Calculated properties

When a pair made of Sc at the Si position and F at the C position (ScSi–FC) in 4H-SiC (P6$_3$mc) (4H polytype, charge +2, on the C site with 4 Si at 1.88 to 1.90 Å and the Si site with 4 C at 1.88 to 1.89 Å, atom: Sc with 3 C at 2.08 to 2.14 Å and 1 F at 2.09 Å, part of the defect) is calculated with HSE06 ΔSCF on r2SCAN geometries (remark: such values missed their lab check, which had only other elements), the ΔE$_B$(Sc 2p) relative to Sc_Si (q = -1) is 2.04 eV.
We ran PBEsol ΔSCF on r2SCAN geometries on a pair made of Sc at the Zr position and Hf at the Zr position (ScZr–HfZr) in baddeleyite (ZrO$_2$) (charge -1, atom: Sc with 7 O at 2.07 to 2.33 Å, part of the defect) (remark: such values missed their lab check, which had only other elements) and found that its ΔE$_B$(Sc 2p) relative to Sc_Zr (q = -1) is -0.01 eV.
When a pair made of H at an interstitial site and Sc at the Ga position (H$_{i}$–Sc$_{Ga}$) in GaN (charge -1, atom: Sc with 1 H at 1.86 Å and 4 N at 2.08 to 2.14 Å, part of the defect) is calculated with HSE06 ΔSCF on r2SCAN geometries (remark: such values missed their lab check, which had only other elements), the ΔE$_B$(Sc 2p) relative to Sc_Ga (q = 0) is -0.80 eV.